At the DFT-r2SCAN level, GaP (F-43m) at a substitutional Si doping level of 3.9×10²⁰ cm⁻³ (P-site dopant fraction x = 1.56%) (neutral dopants arranged periodically, fixed undoped r2SCAN cell, without spin-orbit interaction) (remark: not checked against measurements) shows a valence band maximum relative to the Fermi level in the undoped crystal with the same hole density and a uniform neutralising background of 0.137 eV.

At the LAK on r²SCAN geometries level, cadmium-doped GaAlAs₂ (P-4m2) with [Cd_Ga] = 1.4×10²¹ cm⁻³ (12.5% of that sublattice) (ordered alloy phase, periodic dopants in the neutral charge state, undoped r2SCAN lattice vectors, spin-orbit effects omitted) (remark: not checked against measurements) shows a Fermi level position below the VBM in a rigid-band model of the undoped host with the same number of holes of 0.285 eV and a DOS(E_F) of the pristine host under equivalent rigid-band hole doping of 7.7e+21 per eV per cm³.

At the HSE06 on r²SCAN geometries level, GaAlAs2 (P-4m2) with Zn on 6.25% of the Ga sites (6.8×10²⁰ cm⁻³) (ordered alloy, periodic array of neutral dopants, at the undoped r2SCAN lattice, no spin-orbit coupling) (remark: not checked against measurements) shows a valence band maximum relative to the Fermi level in the undoped crystal with the same hole density and a uniform neutralising background of 0.200 eV.

At the TASK on r²SCAN geometries level, InAlP₂ (space group P-4m2) in which Zn replaces 3.12% of the In atoms (3.4×10²⁰ cm⁻³) (ordered alloy phase, periodic dopants in the neutral charge state, undoped r2SCAN lattice vectors, spin-orbit effects omitted) (remark: not checked against measurements) shows a Fermi level position below the VBM in a rigid-band model of the undoped host with the same number of holes of 0.155 eV and a DOS(E_F) of the pristine host under equivalent rigid-band hole doping of 4.1e+21 per eV per cm³.

At the TASK on r²SCAN geometries level, heavily doped Si (Fd-3m) with Be substituting for 1.56% of the host atoms (7.7×10²⁰ cm⁻³) (neutral dopants arranged periodically, fixed undoped r2SCAN cell, without spin-orbit interaction) (remark: not checked against measurements) shows an E_VBM − E_F of 0.393 eV and an E_CBM − E_F of 1.290 eV.

At the TASK on r²SCAN geometries level, SiGe (F-43m) with V on 3.12% of the Ge sites (7.3×10²⁰ cm⁻³) (ordered alloy, periodic array of neutral dopants, at the undoped r2SCAN lattice, no spin-orbit coupling) (remark: not checked against measurements) shows a Fermi level position below the VBM in a rigid-band model of the undoped host with the same number of holes of 0.329 eV and a DOS(E_F) of the pristine host under equivalent rigid-band hole doping of 3.6e+21 per eV per cm³.

According to TASK on r²SCAN geometries, GaSb (F-43m) at a substitutional Sn doping level of 5.5×10²⁰ cm⁻³ (Sb-site dopant fraction x = 3.12%) (periodic dopant array, charge state q = 0, cell fixed to the undoped r2SCAN+rVV10 lattice, no SOC) (remark: not checked against measurements) has a Fermi level position below the VBM in a rigid-band model of the undoped host with the same number of holes of 0.272 eV and a DOS(E_F) of the pristine host under equivalent rigid-band hole doping of 3.2e+21 per eV per cm³.

According to DFT-r2SCAN, AlP (F-43m) at a substitutional Cd doping level of 7.6×10²⁰ cm⁻³ (Al-site dopant fraction x = 3.12%) (neutral dopants arranged periodically, fixed undoped r2SCAN cell, without spin-orbit interaction) (remark: not checked against measurements) has a valence band maximum relative to the Fermi level in the undoped crystal with the same hole density and a uniform neutralising background of 0.129 eV.

According to HSE06 on r²SCAN geometries, InSb (F-43m) at a substitutional Zn doping level of 9.0×10²⁰ cm⁻³ (In-site dopant fraction x = 6.25%) (periodic dopant array, charge state q = 0, cell fixed to the undoped r2SCAN+rVV10 lattice, no SOC) (remark: not checked against measurements) has a Fermi level position below the VBM in a rigid-band model of the undoped host with the same number of holes of 0.313 eV and a DOS(E_F) of the pristine host under equivalent rigid-band hole doping of 4.7e+21 per eV per cm³.

At the DFT-r2SCAN level, AlAs (F-43m) with 6.25% of the As atoms replaced by Si (1.4×10²¹ cm⁻³) (neutral dopants arranged periodically, fixed undoped r2SCAN cell, without spin-orbit interaction) (remark: not checked against measurements) shows an E_VBM − E_F of 0.180 eV and an E_CBM − E_F of 1.810 eV.

At the TASK on r²SCAN geometries level, ZnTe (F-43m) with 6.25% of the Te atoms replaced by P (1.1×10²¹ cm⁻³) (periodic dopant array, charge state q = 0, cell fixed to the undoped r2SCAN+rVV10 lattice, no SOC) (remark: not checked against measurements) shows a Fermi level position below the VBM in a rigid-band model of the undoped host with the same number of holes of 0.258 eV and a DOS(E_F) of the pristine host under equivalent rigid-band hole doping of 6.8e+21 per eV per cm³.

According to TASK on r²SCAN geometries, AlP (F-43m) with Mg on 3.12% of the Al sites (7.6×10²⁰ cm⁻³) (periodic array of neutral dopants, at the undoped r2SCAN lattice, no spin-orbit coupling) (remark: not checked against measurements) has a Fermi level position below the VBM in a rigid-band model of the undoped host with the same number of holes of 0.132 eV and a DOS(E_F) of the pristine host under equivalent rigid-band hole doping of 8.3e+21 per eV per cm³.

According to LAK on r²SCAN geometries, InAs (F-43m) at a substitutional Sn doping level of 5.6×10²⁰ cm⁻³ (As-site dopant fraction x = 3.12%) (periodic dopant array, charge state q = 0, cell fixed to the undoped r2SCAN+rVV10 lattice, no SOC) (remark: not checked against measurements) has a Fermi level position below the VBM in a rigid-band model of the undoped host with the same number of holes of 0.176 eV and a DOS(E_F) of the pristine host under equivalent rigid-band hole doping of 4.9e+21 per eV per cm³.

According to LAK on r²SCAN geometries, AlP (F-43m) with 6.25% of the Al atoms replaced by Be (1.5×10²¹ cm⁻³) (neutral dopants arranged periodically, fixed undoped r2SCAN cell, without spin-orbit interaction) (remark: not checked against measurements) has a Fermi level position below the VBM in a rigid-band model of the undoped host with the same number of holes of 0.206 eV and a DOS(E_F) of the pristine host under equivalent rigid-band hole doping of 1.1e+22 per eV per cm³.

At the TASK on r²SCAN geometries level, AlAs (F-43m) with 6.25% of the Al atoms replaced by Zn (1.4×10²¹ cm⁻³) (neutral dopants arranged periodically, fixed undoped r2SCAN cell, without spin-orbit interaction) (remark: not checked against measurements) shows a valence band maximum relative to the Fermi level in the undoped crystal with the same hole density and a uniform neutralising background of 0.231 eV.

At the LAK on r²SCAN geometries level, SiGe (F-43m) at a substitutional Zn doping level of 3.7×10²⁰ cm⁻³ (Ge-site dopant fraction x = 1.56%) (ordered alloy phase, periodic dopants in the neutral charge state, undoped r2SCAN lattice vectors, spin-orbit effects omitted) (remark: not checked against measurements) shows a valence band maximum relative to the Fermi level in the undoped crystal with the same hole density and a uniform neutralising background of 0.289 eV.

At the DFT-r2SCAN level, P-4m2 InAlP₂ doped with 6.8×10^20 cm^-3 C on P sites (3.12% substitution) (ordered alloy phase, periodic dopants in the neutral charge state, undoped r2SCAN lattice vectors, spin-orbit effects omitted) (remark: not checked against measurements) shows a Fermi level position below the VBM in a rigid-band model of the undoped host with the same number of holes of 0.213 eV and a DOS(E_F) of the pristine host under equivalent rigid-band hole doping of 6.8e+21 per eV per cm³.

According to r²SCAN on r²SCAN+rVV10 geometries, 2H-MoTe₂ (space group P63/mmc) with Sb replacing 2.08% of the Te atoms (5.4×10²⁰ cm⁻³) (bulk layered structure, periodically repeated neutral impurities, r2SCAN+rVV10 lattice of the pure host, spin-orbit coupling not included) (remark: not checked against measurements) has a Fermi level position below the VBM in a rigid-band model of the undoped host with the same number of holes of 0.139 eV and a DOS(E_F) of the pristine host under equivalent rigid-band hole doping of 8.1e+21 per eV per cm³.

At the LAK on r²SCAN geometries level, GaAs (F-43m) at a substitutional Hg doping level of 3.4×10²⁰ cm⁻³ (Ga-site dopant fraction x = 1.56%) (neutral dopants arranged periodically, fixed undoped r2SCAN cell, without spin-orbit interaction) (remark: not checked against measurements) shows a valence band maximum relative to the Fermi level in the undoped crystal with the same hole density and a uniform neutralising background of 0.141 eV.

At the LAK on r²SCAN geometries level, AlP (F-43m) at a substitutional C doping level of 7.6×10²⁰ cm⁻³ (P-site dopant fraction x = 3.12%) (neutral dopants arranged periodically, fixed undoped r2SCAN cell, without spin-orbit interaction) (remark: not checked against measurements) shows an E_VBM − E_F of 0.120 eV and an E_CBM − E_F of 2.506 eV.

At the LAK on r²SCAN geometries level, AlP (F-43m) with 6.25% of the Al atoms replaced by Zn (1.5×10²¹ cm⁻³) (neutral dopants arranged periodically, fixed undoped r2SCAN cell, without spin-orbit interaction) (remark: not checked against measurements) shows a valence band maximum relative to the Fermi level in the undoped crystal with the same hole density and a uniform neutralising background of 0.205 eV.

According to TASK on r²SCAN geometries, InAlP2 (P-4m2) with Be on 3.12% of the Al sites (3.4×10²⁰ cm⁻³) (ordered alloy, periodic array of neutral dopants, at the undoped r2SCAN lattice, no spin-orbit coupling) (remark: not checked against measurements) has a valence band maximum relative to the Fermi level in the undoped crystal with the same hole density and a uniform neutralising background of 0.155 eV.

According to TASK on r²SCAN geometries, zinc-doped InAlP₂ (P-4m2) with [Zn_In] = 1.4×10²¹ cm⁻³ (12.5% of that sublattice) (ordered alloy phase, periodic dopants in the neutral charge state, undoped r2SCAN lattice vectors, spin-orbit effects omitted) (remark: not checked against measurements) has a Fermi level position below the VBM in a rigid-band model of the undoped host with the same number of holes of 0.307 eV and a DOS(E_F) of the pristine host under equivalent rigid-band hole doping of 9e+21 per eV per cm³.

At the HSE06 on r²SCAN geometries level, AlSb (F-43m) with 6.25% of the Al atoms replaced by Be (1.1×10²¹ cm⁻³) (periodic dopant array, charge state q = 0, cell fixed to the undoped r2SCAN+rVV10 lattice, no SOC) (remark: not checked against measurements) shows a valence band maximum relative to the Fermi level in the undoped crystal with the same hole density and a uniform neutralising background of 0.280 eV.

According to HSE06 on r²SCAN geometries, InSb (F-43m) with Be on 6.25% of the In sites (9.0×10²⁰ cm⁻³) (periodic array of neutral dopants, at the undoped r2SCAN+rVV10 lattice, no spin-orbit coupling) (remark: not checked against measurements) has a valence band maximum relative to the Fermi level in the undoped crystal with the same hole density and a uniform neutralising background of 0.316 eV.